Calculated properties

1. beta-Si3N4, C in an interstitial position (C_i), net spin 1 μB at charge -1 and 0 μB at charge -2, in a metastable form at charge -2: HSE06 (remark: one vibration describes it poorly; such barriers missed their lab check, and real ones can be far lower) classical electron-capture energy barrier from the crossing of the configuration-coordinate curves, initial charge -1 0.81 eV, electron capture barrier from Marcus theory (initial charge state -1) 0.07 eV, Marcus barrier for valence-band hole capture by the -2 charge state 1.15 eV
2. diamond cubic Si (Fd-3m), Tl on Si's site, net spin 1 μB at charge 0 and 0 μB at charge -1: DD-r2SCAN (remark: from an extrapolated curve; such barriers missed their lab check, and real ones can be far lower) classical electron-capture energy barrier from the crossing of the configuration-coordinate curves, initial charge 0 0.99 eV, classical barrier for hole capture at charge state -1 (configuration-coordinate diagram) 0.25 eV
3. InGaZnO4 (No. 10), vacancy-N pair (V_O–N_O), with its cations ordered, on the O site with 2 Ga + 2 Zn neighbours at a mean 1.99 Å and the O site with 2 Ga + 2 Zn neighbours at a mean 1.99 Å, net spin 1 μB at charge +2 and 0 μB at charge +1, in a metastable form at charge +2: r²SCAN (remark: the pair isn't bound at some charges; one charge would lose its carrier to a band; such barriers missed their lab check, and real ones can be far lower) classical electron-capture energy barrier from the crossing of the configuration-coordinate curves, initial charge +2 0.49 eV, classical barrier for hole capture at charge state +1 (configuration-coordinate diagram) 0.24 eV
4. 4H-SiC, vacancy-Ga pair (V_C–Ga_Si), on the hexagonal site of Si and the quasi-cubic site of C, net spin 1 μB at charge 0 and 0 μB at charge -1, in a metastable form at charge 0: HISS (remark: a lower electronic state was found; such barriers missed their lab check, and real ones can be far lower) classical electron-capture energy barrier from the crossing of the configuration-coordinate curves, initial charge 0 0.02 eV, electron capture barrier from Marcus theory (initial charge state 0) 0.01 eV, Marcus barrier for valence-band hole capture by the -1 charge state 1.69 eV
5. α-Al2O3, substitutional Ru on the Al site (Ru_Al), net spin 2 μB at charge -3 and 1 μB at charge -4, in a metastable form at charge -3: r²SCAN (remark: one charge is never the lowest (negative U); an unsure charge correction; one vibration describes it poorly; such barriers missed their lab check, and real ones can be far lower) classical electron-capture energy barrier from the crossing of the configuration-coordinate curves, initial charge -3 1.66 eV
6. baddeleyite-type HfO2, substitutional Y on the Hf site (Y_Hf), net spin 2 μB at charge +1 and 1 μB at charge 0: HISS (remark: the same atoms are lower as another defect; the carrier changes its orbital on the way; the host also self-traps holes; from an extrapolated curve; such barriers missed their lab check, and real ones can be far lower) classical barrier for hole capture at charge state 0 (configuration-coordinate diagram) 0.07 eV, Marcus barrier for valence-band hole capture by the 0 charge state 0.06 eV
7. wurtzite GaN (P63mc), interstitial Ir, net spin 0 μB at charge +3 and 1 μB at charge +2, in a metastable form at charge +2: HSE06 (remark: one charge is never the lowest (negative U); the carrier changes its orbital on the way; from an extrapolated curve; such barriers missed their lab check, and real ones can be far lower) classical electron-capture energy barrier from the crossing of the configuration-coordinate curves, initial charge +3 0.07 eV
8. beta-Ga2O3 (C2/m), vacancy of O next to a vacancy of O, on the O site with 3 Ga neighbours at a mean 1.87 Å and the O site with 3 Ga neighbours at a mean 1.87 Å, net spin 1 μB at charge +1 and 0 μB at charge 0, in a metastable form at charge +1: DD-r2SCAN (remark: one charge is never the lowest (negative U); the host also self-traps holes; from an extrapolated curve; such barriers missed their lab check, and real ones can be far lower) classical barrier for hole capture at charge state 0 (configuration-coordinate diagram) 0.46 eV